Computed values

InSi2Y2 (P4/mbm, No. 127) by r2SCAN -> ΔH_f -0.75 eV per atom
O3RaZr (Pm-3m, No. 221) by r2SCAN -> ΔH_f -3.52 eV per atom
BiBr6LiNa2 (R3, No. 146) by r2SCAN+rVV10 -> ΔH_f -1.38 eV per atom
Cl2Re3S4Tl (P-1, No. 2) by r2SCAN+rVV10 -> ΔH_f -0.84 eV per atom
GaI5Tl4 (I4, No. 79) by r2SCAN+rVV10 -> ΔH_f -0.61 eV per atom
Ca2LiN4Re (P21/m, No. 11) by r2SCAN -> ΔH_f -1.04 eV per atom
C14H12O2 (P-1, No. 2) by r2SCAN+rVV10 -> ΔH_f -0.13 eV per atom
HfLiRbSe3 (Cmcm, No. 63) by r2SCAN+rVV10 -> ΔH_f -1.56 eV per atom
Bi2InLa6Te3 (C2/m, No. 12) by r2SCAN+rVV10 -> ΔH_f -1.45 eV per atom
C4H8N2O2S (P-1, No. 2) by r2SCAN+rVV10 -> ΔH_f -0.16 eV per atom
BiIn2Mg9 (P4/mmm, No. 123) by r2SCAN -> ΔH_f -0.11 eV per atom
NbTa2W (Fm-3m, No. 225) by r2SCAN -> ΔH_f -0.05 eV per atom
GeNb2O6 (R3m) by r2SCAN -> ΔH_f -2.48 eV per atom
Rb2CdSiTe4 (I-42m) by r2SCAN+rVV10 -> ΔH_f -0.75 eV per atom
Ag3CuF8 (C222) by r2SCAN -> ΔH_f -1.38 eV per atom
CeClN (P4/nmm, No. 129) by r2SCAN -> ΔH_f -2.15 eV per atom
Rb2PaI6 (Fm-3m) by r2SCAN+rVV10 -> ΔH_f -1.43 eV per atom
AgAlTi (Cmcm, No. 63) by r2SCAN -> ΔH_f -0.21 eV per atom
Hf2Rh4Si4Zr (Immm, No. 71) by r2SCAN -> ΔH_f -1.08 eV per atom
Pd15VZn4 (P4/mmm, No. 123) by r2SCAN -> ΔH_f -0.32 eV per atom
LaMgFe2O6 (P1) by r2SCAN+U -> ΔH_f -2.36 eV per atom
AgRhS2 (R3m) by r2SCAN -> ΔH_f -0.43 eV per atom
ordered Y3AuTe0.5Se1.5 (C2/m, No. 12) by r2SCAN+rVV10 -> ΔH_f -1.58 eV per atom
C8H12O4 (P-1, No. 2) by r2SCAN+rVV10 -> ΔH_f -0.41 eV per atom
Co3Ge2 (R-3m, No. 166) by r2SCAN -> ΔH_f -0.03 eV per atom
Pd9Cu2Sn (P4/mmm) by r2SCAN -> ΔH_f -0.19 eV per atom
GdLiS2 (I41/amd, No. 141) by r2SCAN -> ΔH_f -2.07 eV per atom
Ni8ZnZr3 (R3m, No. 160) by r2SCAN -> ΔH_f -0.41 eV per atom
Br6KLiSn (P-31c, No. 163) by r2SCAN+rVV10 -> ΔH_f -1.24 eV per atom
Ca4NPt2 (I4/mmm, No. 139) by r2SCAN -> ΔH_f -0.83 eV per atom
Al18Co5Ni3 (Cm, No. 8) by r2SCAN -> ΔH_f -0.46 eV per atom
Ga4NiPd2Y (R-3m, No. 166) by r2SCAN -> ΔH_f -0.61 eV per atom